r2SCAN+rVV10 predicts that one Si atom + pristine 1L-WSe2 (1H phase, no substrate) (in its as-landed position) (remark: within the noise) has a 2nd largest harmonic wavenumber from the guest-only partial Hessian (sheet frozen) of 61 cm⁻¹ and a harmonic wavenumber ν̃ of the 3rd highest guest mode (rigid sheet) of 54 cm⁻¹.

r2SCAN+rVV10 gives a single Se atom on free-standing monolayer h-BN with a four-atom hole (one N and its three neighbours) whose 6 edge atoms are each terminated by one H (at the transition state for permeation) (remark: within the noise) a 3rd highest harmonic frequency of the guest with the sheet frozen, imaginary given as negative of -36 cm⁻¹.